* dehydrated amorphous SiO2 with 1.4 free OH groups per nm² and strained, exposed Si atoms, reaction O-H* + Ru(tmm)(CO)3 → O-Ru(CO)3(tmm·H)* (Ru(tmm)(CO)3 = tricarbonyl(trimethylenemethane)ruthenium) at a full inhibitor layer of butanethiol (bound by BuSH → C4H9S* + H*; 0.7 per nm²), surface cell area 1.45 nm², p = 10 Pa: transition-state theory on ωB97M-V//r2SCAN+rVV10 (remark: not checked against measurements; from a constrained structure, not a true saddle; one patch of a glass that a learned potential made; the product can fall back, so it assumes a further step that takes 1 s; the slab has a lower form; the true top may be higher; with estimated vibrations) log10 of the net rate per site in s⁻¹ at 150 °C, ignoring competing reactions -9.0, log10 of the net rate per site in s⁻¹ at 250 °C, ignoring competing reactions -7.5, log10 of the net rate per site in s⁻¹ at 350 °C, ignoring competing reactions -6.9